Calculated properties

amorphous germanium-tellurium (32 at.% Ge and 68 at.% Te) was studied in r²SCAN+rVV10 (remark: a learned potential made the glass), where its density equals 5.458 g/cc, its elastic modulus (E) equals 22.002 GPa, its mean number of nearest neighbours equals 2.737, its average bond distance equals 2.696 Å and its formation energy per atom equals 0.062 eV per atom.
Within r²SCAN+rVV10, amorphous germanium-arsenic-antimony-tellurium (14 at.% Ge, 8 at.% As, 14 at.% Sb and 64 at.% Te) (remark: a learned potential made the glass) is found to have a density of 5.59 g/cc.
Within r²SCAN+rVV10, amorphous HZO (Hf:Zr = 87:13) (remark: a learned potential made the glass) is found to have a density of 8.921 g/cc, an elastic modulus (E) of 148.865 GPa, a mean coordination of the cations of 6.470, an average bond distance of 2.113 Å and a formation energy per atom of -3.712 eV per atom.
amorphous La-Ta-O (cation ratio La:Ta = 54:46) was studied in r²SCAN+rVV10 (remark: a learned potential made the glass), where its density equals 7.166 g/cc, its elastic modulus (E) equals 90.986 GPa, its mean coordination of the cations equals 6.578, its average bond distance equals 2.285 Å and its formation energy per atom equals -3.484 eV per atom.
amorphous Al-Ge-Si-B-O (cation ratio Al:Ge:Si:B = 44:29:21:6) was studied in r²SCAN+rVV10 (remark: a learned potential made the glass), where its density equals 3.128 g/cc, its elastic modulus (E) equals 77.102 GPa, its mean coordination of the cations equals 4.153, its average bond distance equals 1.733 Å and its formation energy per atom equals -2.597 eV per atom.
Within r²SCAN+rVV10, amorphous Nb-Ti-Ba-O (cation ratio Nb:Ti:Ba = 39:36:25) (remark: a learned potential made the glass) is found to have a density of 4.630 g/cc, an elastic modulus (E) of 67.172 GPa, a mean coordination of the cations of 6.229, an average bond distance of 2.239 Å and a formation energy per atom of -3.174 eV per atom.
Within DFT-r2SCAN, amorphous iron-tantalum-cobalt-carbon (75 at.% Fe, 10 at.% Ta, 7 at.% Co and 8 at.% C) (remark: a learned potential made the glass) is found to have a density of 8.949 g/cc, a mean number of nearest neighbours of 12.155, an average bond distance of 2.582 Å and a formation energy per atom of 0.167 eV per atom.
amorphous Hf-La-Mg-O (cation ratio Hf:La:Mg = 49:33:18) was studied in r²SCAN+rVV10 (remark: a learned potential made the glass), where its density equals 7.478 g/cc, its elastic modulus (E) equals 112.550 GPa, its mean coordination of the cations equals 6.205, its average bond distance equals 2.229 Å and its formation energy per atom equals -3.623 eV per atom.
Within r²SCAN+rVV10, amorphous Al56B44 oxynitride with 10% N (remark: a learned potential made the glass) is found to have a density of 2.623 g/cc, an elastic modulus (E) of 112.327 GPa, a mean coordination of the cations of 3.921, an average bond distance of 1.677 Å and a formation energy per atom of -2.704 eV per atom.
amorphous gallium-silicon-arsenic-tellurium (16 at.% Ga, 18 at.% Si, 6 at.% As and 60 at.% Te) was studied in r²SCAN+rVV10 (remark: a learned potential made the glass), where its density equals 4.789 g/cc, its elastic modulus (E) equals 21.141 GPa, its mean number of nearest neighbours equals 2.893, its average bond distance equals 2.585 Å and its formation energy per atom equals -0.087 eV per atom.
Within r²SCAN+rVV10, amorphous Si81La19 oxynitride with 16% N (remark: a learned potential made the glass) is found to have a density of 3.30 g/cc.
Within r²SCAN+rVV10, amorphous arsenic-antimony-tellurium (7 at.% As, 7 at.% Sb and 86 at.% Te) (remark: a learned potential made the glass) is found to have a density of 5.767 g/cc, an elastic modulus (E) of 20.833 GPa, a mean number of nearest neighbours of 2.453, an average bond distance of 2.840 Å and a formation energy per atom of 0.102 eV per atom.